{"compound": "cadmium tetraphosphide", "space_group": "P21/c, No. 14", "method": "r2SCAN", "cohesive energy [eV per atom]": 3.06}
{"compound": "orthorhombic gadolinium manganite", "method": "r2SCAN+rVV10", "cohesive energy [eV per atom]": 6.30}
{"compound": "thorium disilicide", "space_group": "P6/mmm, No. 191", "method": "r2SCAN", "cohesive energy [eV per atom]": 5.71}
{"compound": "Y5Sn3", "space_group": "P63/mcm", "method": "r2SCAN", "cohesive energy [eV per atom]": 4.66}
{"compound": "Na5Al3F14", "space_group": "P4/mnc", "system": "on the r2SCAN structure", "method": "diffusion Monte Carlo", "cohesive energy [eV per atom]": 4.87}
{"compound": "FeB-type titanium monosilicide", "system": "structure relaxed at the r²SCAN level", "method": "RPA", "cohesive energy [eV per atom]": 5.22}
{"compound": "orthorhombic Ruddlesden–Popper La-4310", "space_group": "Cmce, No. 64", "method": "r2SCAN", "cohesive energy [eV per atom]": 6.11}
{"compound": "orthorhombic silicon monophosphide", "space_group": "Cmc21, No. 36", "system": "structure from r2SCAN with the rVV10 vdW correction", "method": "RPA", "cohesive energy [eV per atom]": 4.09}
{"compound": "pyrite-type rhodium diselenide", "space_group": "Pa-3, No. 205", "method": "r2SCAN", "cohesive energy [eV per atom]": 3.95}
{"compound": "sodium trihydrogen selenite", "space_group": "P21/c, No. 14", "method": "r2SCAN", "cohesive energy [eV per atom]": 3.59}
{"compound": "B3 beryllium telluride", "method": "r2SCAN", "cohesive energy [eV per atom]": 3.50, "experimental value": "cohesive energy = 661 kJ/mol (heats of formation)"}
{"compound": "UN", "space_group": "Fm-3m", "method": "r2SCAN", "cohesive energy [eV per atom]": 6.71, "experimental value": "cohesive energy = 1286 kJ/mol, or 6.664 eV per atom (heats of formation)"}
{"compound": "A15 Nb3Pb", "method": "r2SCAN", "cohesive energy [eV per atom]": 5.48}
{"compound": "schafarzikite (FeSb2O4)", "method": "r2SCAN+rVV10", "cohesive energy [eV per atom]": 4.55}
{"compound": "TaFe2", "space_group": "P63/mmc", "system": "on the r2SCAN structure", "method": "RPA", "cohesive energy [eV per atom]": 5.66}
{"compound": "SeO2", "space_group": "P42/mbc", "method": "r2SCAN", "cohesive energy [eV per atom]": 3.42}